Computed values

1. Sn4SO7 (R3): SevenNet-0 (machine-learned potential) polycrystalline transverse sound velocity 1.820 km s⁻¹, Debye temperature from elastic constants 265.3 K
2. Ac2Cd2AsPO2 (Imma): SevenNet-0 (machine-learned potential) polycrystalline transverse sound velocity 1.966 km s⁻¹, Debye temperature from elastic constants 234.3 K
3. ordered Mg0.5Cd0.25Hg0.25Te0.75Se0.25 (#1): PET-OMAD-S (machine-learned potential) polycrystalline transverse sound velocity 1.417 km s⁻¹, Debye temperature from elastic constants 149.7 K
4. Al10CuNiTi2 (#6): SevenNet-0 (machine-learned potential) polycrystalline transverse sound velocity 2.221 km s⁻¹, Debye temperature from elastic constants 298.5 K